According to r2SCAN on r2SCAN+rVV10 geometries, a Cl atom (in ClSb; bonded to Sb) of the adsorbed product of the step O-H* + O-SbCl2* → (O)2SbCl* + HCl (earlier: SbCl3 binds at O-H and loses Cl as HCl) on non-crystalline SiO₂ carrying 4.1 OH per nm² of surface (coverage 0.69 per nm²) (remark: one small patch, and a learned potential made the glass; the surface is metastable, as it has a lower form; the product may have lower forms; less sure, as electrons probably drifted into a level that the hole pulls down) has a Bader charge of Cl (with the core hole, counting its charge) of 0.12 e and an adsorbate's gain of Bader electrons with the core hole (which overstates the charge transfer) of 0.21.

According to r2SCAN on r2SCAN+rVV10 geometries, a Cl atom (bonded to Sn; Cl-Sn 2.34 Å) of intact adsorbed SnCl4 on dimerized Si(100) (2×1) fully covered by OH/H pairs, one per dimer, with the OH groups in line along one side of the row (coverage 0.85 per nm²) (remark: the surface is metastable, as it has a lower form; at best metastable, as a reacted form is lower) has a Bader charge of Cl (ground state) of -0.55 e.

At the r2SCAN on r2SCAN+rVV10 geometries level, a Cl atom (in Cl5Si2; bonded to Si, and to Hf of the surface) of reacted Si2Cl6 (split into Cl5FSi2 (with F from the slab, on Hf) and Cl (on Hf)) on a-HfO₂ with F coverage of 6.7 nm⁻² (coverage 0.84 per nm²) (remark: one small patch, and a learned potential made the glass; the surface is metastable, as it has a lower form; other products may be lower) shows a Bader charge of Cl (ground state) of -0.73 e, a Bader charge of Cl (with the core hole, counting its charge) of 0.00 e and an adsorbate's gain of Bader electrons with the core hole (which overstates the charge transfer) of 0.11.

According to r2SCAN on r2SCAN+rVV10 geometries, a Cl atom (in Cl2HSi; bonded to Si; Cl-Si 2.02 Å) of reacted SiHCl3 (split into Cl2HSi (on O) and Cl (on In)) on (111)-oriented bixbyite In₂O₃ with a bare surface (coverage 0.56 per nm²) (remark: other products may be lower) has a Bader charge of Cl (ground state) of -0.74 e, a Bader charge of Cl (with the core hole, counting its charge) of 0.04 e and an adsorbate's gain of Bader electrons with the core hole (which overstates the charge transfer) of 0.14.